Calculated properties

With r²SCAN, we obtain for HfPtPd2Te8 [P3m1] a lattice parameter along the a axis of 4.036 Å and a lattice constant c of 23.66 Å.
Calculations on an Y_i[0] center in YPd2Si (yttrium palladium silicide) [P6_3/mmc, No. 194] (32-atom cell) with r²SCAN yield an electronic density of states near the Fermi level (within about 0.4 eV) of 0.483 states/eV per atom.
Calculations on ordered Mg0.5Cd1.5Ge [Pn-3m, No. 224] with HSE yield a theoretical bandgap energy of 0.00 eV.
With PET-OMat-S+D3(BJ) (machine-learned potential), we obtain for half-Heusler HfIrAs a compression modulus of 154 GPa.
With HSE, we obtain for the (11-20) surface of CaGeSeO6 [P312] (7.3 Å film) a theoretical bandgap energy of 4.10 eV.
Calculations on Ta3Ti3WCo5 intermetallic [Imm2, No. 44] with r²SCAN yield a magnetic moment of 0.49 Bohr magnetons per atom.
Calculations on the (101) face of SrMg3La2 intermetallic [P4/mmm, No. 123] (15.1 Å film) with r²SCAN yield an average nearest-neighbor distance of 3.379 Å, an extent of the slab's atomic coordinates along the surface normal of 13.63 Å and a smallest interatomic separation of 3.185 Å.
With r2SCAN+SOC, we obtain for the (110) face of ScPt2In intermetallic [P4/mmm, No. 123] (12.1 Å film) a work function of 4.29 eV.
Calculations on a Sr_La center in CaLaPdCu intermetallic [F-43m, No. 216] (1 in 8) with HSE (remark: doubtful) yield a substitutional energy of 0.56 eV.
With r²SCAN, we obtain for Yb8AlPt7Bi8 intermetallic [P-4m2, No. 115] (far pair) a shortest Al···Al pair distance d_min of 6.740 Å.
With WC, we obtain for a neutral S interstitial in NaAuS2O8 [P21/c] (48-atom cell) a theoretical largest energy gap near the Fermi level of 2.311 eV and a theoretical E_LUMO − E_HOMO of 0.952 eV.
Calculations on a V_Al[0] center (site 2 of 3) in InAl5P6 (indium aluminum phosphide) [C222, No. 21] (24-atom cell, from the pure elements) with r²SCAN (remark: doubtful: the cell, or its vacuum, may be too small for this result) yield a defect formation enthalpy ΔH_f of 4.46 eV.
Calculations on the (11-20) surface of In3Ga2As4Sb [R3m] (6.4 Å film) with HISS yield a theoretical bandgap energy of 1.09 eV.
Calculations on IrPTe [P2_13, No. 198] with GGA-PBEsol (remark: without LO-TO splitting) yield an ω_max(Γ) of 379 cm^-1.
Calculations on Sc3InAl4N8 (scandium indium aluminum nitride) [Pm, No. 6] with GGA-PBEsol yield a ΔE_f of -1.33 eV per atom.
With PET-MAD-S 1.6+D3(BJ) (machine-learned potential), we obtain for Ti3SnO8 (titanium tin oxide) [Immm, No. 71] a mean atomic volume of 10.8 Å³/atom.